Q: What does GGA-PBEsol give for Ga2AlPAs2 (P3m1) (+1.5% biaxial strain in the (0001) plane)?
A: The volume is 22.4 Å³/atom.